First-principles data

compound, symmetry, case, method, result
Zr5BN4, No. 87, "tantalum substituting for zirconium (next to 1 B and 5 N), on 1 of 15 sublattice sites", r²SCAN, length of lattice vector a 7.334 Å; unit-cell parameter c 4.617 Å; average distance from the dopant site to its 6 nearest neighbors 2.262 Å; atomic volume change ΔΩ/Ω0 -0.975 %
Pd3Ca2Sb2, No. 12, -, r²SCAN, electronic density of states near the Fermi level (within about 0.2 eV) 0.402 states/eV per atom